DFT results

Within rev-vdW-DF2, one V atom on suspended single-layer 1H-TaS2 containing one Ta vacancy (where it lands, in a periodic sheet of 47 atoms) is found to have an E_vac − EF on the atom's side of 6.13 eV. Within RPBE//r²SCAN+rVV10, Br-covered Cu(111) at a coverage of 18.2 Br atoms/nm², starting from the clean surface (0.66 nm² cell) (remark: a rebuilt layer, which a real surface needn't reach; r2SCAN+rVV10 missed its lab check on level shifts) is found to have a work function of 5.68 eV and a work function shift with respect to the unmodified surface of 1.02 eV. Within rev-vdW-DF2, an adlayer of C6H6 on Si-terminated C49-TiSi2(021) (axes a < c < b) (1.9 nm² cell) is found to have a WF at 2.1 per nm² of 4.49 eV and an adsorbate Bader charge, averaged over the adlayer, at 2.1 adsorbates/nm² of -0.01 e. Within rev-vdW-DF2, a layer of surface-bound OH on a (110) slab of tetragonal MoSi2 terminated by both Mo and Si atoms (1.25 nm² cell) (remark: at best metastable in rev-vdW-DF2) is found to have a WF at 13.6 per nm² of 5.17 eV, an adsorbate Bader charge, averaged over the adlayer, at 13.6 adsorbates/nm² of -0.70 e, a WF at 16.8 per nm² of 5.55 eV and an adsorbate Bader charge, averaged over the adlayer, at 16.8 adsorbates/nm² of -0.66 e.